First-principles data

(10-10)-oriented hexagonal In2Mg surface [P-62m, No. 189], film thickness 9.7 Å
functional: SG4
remark: doubtful: it includes the strain energy of another functional's geometry
surface formation energy: 0.69 J m⁻²

(001)-oriented orthorhombic Co5Ga6Mn surface [Immm, No. 71], film thickness 18.0 Å
functional: r²SCAN+rVV10
remark: doubtful: it includes the strain energy of another functional's geometry
surface formation energy: 1.68 J m⁻²

Ag3Sn [I4/mmm], (100) surface, 8.4 Å film
functional: DFT (r2SCAN)
surface formation energy: 0.82 J m⁻²

(100)-oriented monoclinic CoHf2Sn surface [P21/m, No. 11], film thickness 16.3 Å
functional: HSEsol
remark: doubtful: it includes the strain energy of another functional's geometry
surface formation energy: 1.53 J m⁻²

ZrNb2C3 [Immm], (010) surface, 6.8 Å film
functional: hybrid DFT (HSE06)
remark: doubtful: it includes the strain energy of another functional's geometry
surface formation energy: 1.56 J m⁻²

BaBi2O6 [P-31m], (10-11) surface, 3.7 Å film
functional: DFT-PBEsol
surface formation energy: 0.68 J m⁻²

(100)-oriented tetragonal Ag2Al surface [P4/nmm, No. 129], film thickness 7.1 Å
functional: EAM (force field)
surface formation energy: 1.09 J m⁻²

(110)-oriented Heusler PbPd2Sc surface, film thickness 4.7 Å
functional: r²SCAN+rVV10
remark: doubtful: it includes the strain energy of another functional's geometry
surface formation energy: 1.17 J m⁻²

(110)-oriented cubic AlLiMoOs surface [F-43m, No. 216], film thickness 10.6 Å
functional: hybrid DFT (HSE06)
remark: doubtful: it includes the strain energy of another functional's geometry
surface formation energy: 2.64 J m⁻²

(100)-oriented perovskite CrInO3 surface, film thickness 5.4 Å
functional: DFT (r2SCAN)
remark: not the ground state
surface formation energy: 1.69 J m⁻²

CoPdSb2 [P-3m1], (10-10) surface, 13.7 Å film
functional: r²SCAN+rVV10
surface formation energy: 1.17 J m⁻²

PdZn5 [P-62m], (10-10) surface, 12.2 Å film
functional: hybrid DFT (HSE06)
remark: doubtful: it includes the strain energy of another functional's geometry
surface formation energy: 0.93 J m⁻²

(10-10)-oriented rhombohedral Br3K surface [R-3m, No. 166], film thickness 10.7 Å
functional: DFT (r2SCAN)
surface formation energy: 0.12 J m⁻²

NbWMo2 [Immm], (010) surface, 9.0 Å film
functional: DFT (r2SCAN)
surface formation energy: 2.96 J m⁻²

(101)-oriented tetragonal AgAlLa4 surface [P4/mmm, No. 123], film thickness 10.9 Å
functional: DFT (r2SCAN)
surface formation energy: 0.91 J m⁻²

(100)-oriented orthorhombic BPdPt2 surface [Cmcm, No. 63], film thickness 6.7 Å
functional: DFT (LDA)
remark: doubtful: it includes the strain energy of another functional's geometry
surface formation energy: 2.12 J m⁻²

(11-20)-oriented trigonal In2La2NiPt3 surface [P3m1, No. 156], film thickness 6.9 Å
functional: PET-OMat-S (machine-learned potential)
surface formation energy: 0.93 J m⁻²

(100)-oriented tetragonal Cd2InNaS4 surface [I-42m, No. 121], film thickness 6.0 Å
functional: HISS
remark: doubtful: it includes the strain energy of another functional's geometry
surface formation energy: 0.59 J m⁻²

(110)-oriented tetragonal CuNi2Ru surface [P4/mmm, No. 123], film thickness 7.3 Å
functional: DFT (LDA)
surface formation energy: 3.16 J m⁻²

(100)-oriented tetragonal EuGe3Pd surface [I4mm, No. 107], film thickness 4.4 Å
functional: hybrid DFT (HSE06)
remark: doubtful: it includes the strain energy of another functional's geometry
surface formation energy: 0.79 J m⁻²

(110)-oriented tetragonal AgZnZr4 surface [P4/mmm, No. 123], film thickness 9.2 Å
functional: BEEF-vdW
remark: doubtful: it includes the strain energy of another functional's geometry
surface formation energy: 1.71 J m⁻²

(110)-oriented tetragonal CoCrMn2 surface [P4/mmm, No. 123], film thickness 4.0 Å
functional: PBEsol+SOC
remark: doubtful
surface formation energy: 2.72 J m⁻²

(11-20)-oriented hexagonal CsS2Sc surface [P63/mmc, No. 194], film thickness 7.7 Å
functional: DFT (r2SCAN)
surface formation energy: 0.39 J m⁻²

Ta2MoSi2 [P4/mbm], (100) surface, 9.8 Å film
functional: N12
remark: doubtful: it includes the strain energy of another functional's geometry
surface formation energy: 2.88 J m⁻²